Computed values

With B3LYP-D4/C-PCM with no outer waters, we obtain for aqueous [Ba(OH)2(H2O)6] (distorted square antiprismatic, singlet) a smallest Ba–O bond length to a hydroxido ligand of 2.763 Å, a maximum Ba–OH bond distance of 2.779 Å, a shortest Ba–OH2 bond length of 2.791 Å and a longest Ba–O(H2O) bond of 2.916 Å.